First-principles data

At the r²SCAN level, Zr₂ON₂ in P1, triclinic shows an electron mass (at 5° from [101]) of 0.67 m_e, an electron mass (at 16° from [011]) of 0.75 m_e and an electron mass (at 13° from [11−1]) of 0.84 m_e.
According to r²SCAN, Pd₆BiSe₂ in I4mm, tetragonal has a permittivity at 633 nm (ε1) of -5.0 and a permittivity at 633 nm (ε2) of 21.
According to r²SCAN+rVV10, C₁₆H₁₃N₃S₂ in P2₁, monoclinic has a mean Bader basin volume (C) of 10.1 Å³, a mean Bader basin volume (H) of 6.2 Å³, a mean Bader basin volume (N) of 15.3 Å³ and a mean Bader basin volume (S) of 26.5 Å³.
According to r²SCAN+rVV10, Ba₃PdO in C2/c, monoclinic has a formation energy of -1.29 eV per atom.
At the r²SCAN level, CaNiAs₂ in Cmcm, orthorhombic shows a width of hyperbolic range of 0.00 eV and a mean interband ε2 from 800 to 2500 nm of 29.
According to r²SCAN, BaAg3Sn in I4mm has a width of hyperbolic range of 0.00 eV and a mean interband ε2 from 800 to 2500 nm of 28.
At the r²SCAN+U+rVV10 level, Ta₂VF₁₂ in P-1, triclinic shows a magnetisation of 0.17 T.
At the r²SCAN level, Ba₂MgAg₃Ga₄ in P-4m2, tetragonal shows a width of hyperbolic range of 0.00 eV and a mean interband ε2 from 800 to 2500 nm of 35.